Calculated properties

compound, symmetry, method, energy separation ΔE to the next valence band [eV]
Ra₂HgO₂I₂, C2/m, r²SCAN+rVV10, 0.00
β-CaB₄O₇, -, r²SCAN, 0.00
Ac₅Bi₂O₁₀Cl, C2/m, r²SCAN, 0.02
K₂PdSb₂, Cmcm, r²SCAN+rVV10, 0.00
LaYTeO6, P-31c, r²SCAN, 0.00
CsWO₂F₃, Imma, r²SCAN, 0.11
Pb2ScPaS6, R3, r²SCAN+rVV10, 0.18
Hf2ZrAu4Sn4, I-42m, r²SCAN, 0.43
Cd₄Be₃Si₃O₁₂Te, P4̄3n, r²SCAN, 0.00
Ga2O3, P63/mmc, r²SCAN, 0.27
Rb2MgBe2Se4, C2/m, r²SCAN, 0.09
Tl₂TeO₂F₄, C2/m, r²SCAN+rVV10, 0.07
KYTeS, R3m, r²SCAN+rVV10, 0.00
C26H26N2O3S, P1, r²SCAN+rVV10, 0.80
RaPo, Fm-3m, r²SCAN+rVV10, 0.00
C₁₆H₁₄O₄, P1̄, r²SCAN+rVV10, 0.09
RbAg2PS4, I-42m, r²SCAN+rVV10, 0.90
K₃(AsF₆)Cl₂, C2/m, r²SCAN, 0.15
Rb₂ZnPt₂O₆, C2/m, r²SCAN, 0.00
LiVN₂, Pna2₁, r²SCAN, 0.00
C₁₄H₁₄N₂O₃, P1̄, r²SCAN+rVV10, 0.09
Ba₂AgO₂Br, R3̄m, r²SCAN+rVV10, 0.02
K₃Tl₂RhO₆, C2/m, r²SCAN, 0.00
Si, Cmcm, r²SCAN, 0.00
SrGeSe₂, Pmn2₁, r²SCAN+rVV10, 0.03
RbLuBeSe₃, Cmcm, r²SCAN+rVV10, 0.05
trigonal K₃ErV₂O₈, -, r²SCAN, 0.00
SrMg2F6, P-31m, r²SCAN, 0.00
SrBiGaO₄, Cmcm, r²SCAN, 0.00
RbCaRhCl6, P312, r²SCAN+rVV10, 0.01
B-type Y₂O₃, -, r²SCAN, 0.00
Ag2ZrF6, P21/c, r²SCAN, 0.00